Simulation summary

1. manganese silicide (Mn<sub>5</sub>Si<sub>3</sub>) in P6<sub>3</sub>/mcm, #193, +1% uniaxial strain along [11-20]: RPBE computed VBM–CBM gap 0.0 eV; vs lab value: unstrained Mn5Si3 (P63/mcm): band gap = 0 eV (metallic, no gap)
2. stannous fluoride in P4<sub>1</sub>2<sub>1</sub>2, #92, +2% biaxial strain in the (110) plane: r²SCAN (remark: doubtful: it includes the strain energy of another functional's geometry) E(ε) − E(0) 4.462 meV/atom
3. GeSi<sub>2</sub>O<sub>6</sub> in C2, #5, -3% uniaxial strain along [100], other dimensions held: PET-MAD-S 1.6 (machine-learned potential) E(ε) − E(0) 2.741 meV/atom, uniaxial normal stress (compression negative) -2.276 GPa
4. HfNbZr2S8 in C222: GGA-PBE average volume per atom 23 A^3/atom
5. Mg2SSe in R3m: GGA-PBE average volume per atom 26 A^3/atom
6. lanthanum iridium germanide (LaIrGe<sub>3</sub>) in I4mm, #107: PET-OMat-S (machine-learned potential) average volume per atom 20 A^3/atom
7. Al<sub>2</sub>NAs in P3m1, #156: PBE+D3(BJ) (remark: doubtful: the k-mesh, or the interpolation on it, may be too coarse) DOS within ~0.2 eV of E<sub>F</sub> 0.249 states/eV per atom
8. NaCl-type lanthanum monotelluride: DFT-LDA DOS within ~0.2 eV of E<sub>F</sub> 0.744 states/eV per atom, average electron speed at the Fermi level 5.984 10⁵ m/s
9. TiGeSiO6 in P2, -3% uniaxial strain along [010]: PET-OMAD-S (machine-learned potential) E(ε) − E(0) 2.558 meV/atom, uniaxial normal stress (compression negative) -1.594 GPa
10. carbon, 2D form, -1% uniaxial strain in its plane, at right angles to a shortest lattice vector: revPBE (remark: doubtful: the k-mesh, or the interpolation on it, may be too coarse) E(ε) − E(0) 2.892 meV/atom, uniaxial stress (tension positive) -3.188 N/m
11. intermetallic TaW<sub>2</sub> in Fmmm, #69, -1.2% biaxial strain in the (001) plane: MACE-MPA-0 (machine-learned potential) (remark: without LO-TO splitting) maximum zone-center phonon frequency (no LO-TO splitting) 186 1/cm
12. ReSSe in P63mc: optB88-vdW (remark: without LO-TO splitting) maximum zone-center phonon frequency (no LO-TO splitting) 351 1/cm
13. L12 Fe3Pd in Pm-3m: GGA-PBE DOS within ~0.2 eV of E<sub>F</sub> 1.143 states/eV per atom, average electron speed at the Fermi level 2.782 10⁵ m/s, degree of spin polarisation around E<sub>F</sub> -75.38 %, Voigt–Reuss–Hill shear modulus 19.33 GPa, Hill Young's modulus E<sub>H</sub> 55.77 GPa, second-order elastic constant C<sub>11</sub> 164.4 GPa
14. TaMoGeSi<sub>3</sub> in Amm2, #38, +1.5% biaxial strain in the (001) plane: GGA-PBEsol DOS within ~0.2 eV of E<sub>F</sub> 0.267 states/eV per atom, E(ε) − E(0) 8.205 meV/atom, mean biaxial stress (tension positive) 6.047 GPa
15. titanium tantalum sulfide (TiTaS<sub>4</sub>) in P-3m1, #164: rev-vdW-DF2 second-order elastic constant C<sub>33</sub> 52.25 GPa, second-order elastic constant C<sub>44</sub> 17.85 GPa, Voigt-Reuss-Hill Poisson ratio ν<sub>VRH</sub> 0.204
16. MoSe2, sheet: GGA-PBEsol average in-plane Young's modulus of the sheet 110.5 N/m
17. tungsten sulfoselenide, 2D form: PBEsol+SOC (remark: doubtful) electron affinity 3.7 eV
18. PbGeC2 in P-4m2, +1% uniaxial strain along [110]: PBE+D3 average volume per atom 15 A^3/atom
19. PbSnSeTe in P4/mmm, #123: GGA-PBEsol average volume per atom 30 A^3/atom
20. In<sub>2</sub>PSb in P3m1, #156: r²SCAN wavenumber of the lowest-lying optical phonon at the Brillouin zone centre (negative if imaginary) 39.54 1/cm
21. Ti3IrSi4 in Pm: GGA-PBEsol minimum first-shell distance around Si 2.420 Å, longest Si–neighbour distance in the first coordination sphere 2.718 Å
22. Sn<sub>2</sub>SbVO<sub>6</sub> in Amm2, #38: r²SCAN m<sub>e</sub>* 0.71 m_0
23. intermetallic RuIr in P-6m2, #187: GGA-PBE wavenumber of the lowest-lying optical phonon at the Brillouin zone centre (negative if imaginary) 163.7 1/cm
24. IrNiGeSi in Pmc2<sub>1</sub>, #26, +2.4% uniaxial strain along [001]: DFT-LDA DOS within ~0.2 eV of E<sub>F</sub> 0.368 states/eV per atom, uniaxial normal stress (compression negative) 4.159 GPa
25. SiMo<sub>4</sub>Ge<sub>7</sub> in Pm, #6, +4.5% biaxial strain in the (001) plane: GGA-PBEsol DOS within ~0.4 eV of E<sub>F</sub> 0.180 states/eV per atom, E(ε) − E(0) 62.09 meV/atom, mean biaxial stress (tension positive) 13.38 GPa
26. intermetallic In<sub>7</sub>Bi in P-6m2, #187: GGA-PBE DOS within ~0.2 eV of E<sub>F</sub> 0.516 states/eV per atom
27. alpha-LiSiNO: HSE06@PBE computed minimum vertical band gap 7.069 eV
28. La3YO6 in R-3, -3% biaxial strain in the (0001) plane, other dimensions held: GGA-PBE mean biaxial stress (tension positive) -8.884 GPa
29. Ge<sub>4</sub>NF<sub>4</sub>Cl in Cm, #8: rVV10 enthalpy of formation -1.4 eV atom⁻¹
30. Co<sub>2</sub>PGe in P-6m2, #187: PET-OMat-S (machine-learned potential) Voigt–Reuss–Hill shear modulus 62.04 GPa, Hill Young's modulus E<sub>H</sub> 165.6 GPa, second-order elastic constant C<sub>11</sub> 211.8 GPa, second-order elastic constant C<sub>12</sub> 149.3 GPa, second-order elastic constant C<sub>13</sub> 130.3 GPa, second-order elastic constant C<sub>33</sub> 263.4 GPa
31. GeSbSe in Pnna, #52, +0.75% biaxial strain in the (001) plane: PBE+D3(BJ) longest Se–neighbour distance in the first coordination sphere 2.411 Å, out-of-plane strain normal to (001) -0.908 %
32. scandium indium tin carbide (Sc<sub>6</sub>InSnC<sub>2</sub>) in Fm-3m, #225: GGA-PBE DOS within ~0.2 eV of E<sub>F</sub> 0.357 states/eV per atom